DFT results

Crystal, Space group, Method, Remark, Result
Li2ReO3, #12, r2SCAN linear response, -, linear-response magnon bandwidth W 537 meV; Weiss temperature from linear-response exchange parameters -1235 K; magnon velocity from linear response 257.8 km/s
Mn2CrTaO6, #146, r2SCAN, -, atomic volume 10.8 Å³ per atom
MnAlSi, I4mm, r2SCAN, -, net spin moment 0.00 μB/atom
TiCuZn2, #225, r2SCAN, -, atomic volume 13.6 Å³ per atom
PuF3, P63/mmc, r2SCAN, the magnetic order is undecided, net spin moment 1.25 μB/atom
EuIr2B2, #70, PBE, -, density 12.21 g cm⁻³; energy above the convex hull of competing phases -61 meV/atom; cohesive energy E_c 6.51 eV/atom; density of states at the Fermi level 0.47 per eV per atom
CsCoO2, #43, r2SCAN+U, -, calculated minimum direct band gap 1.63 eV
BiSc3O4Cl4, #35, r2SCAN+rVV10, -, atomic volume 19.5 Å³ per atom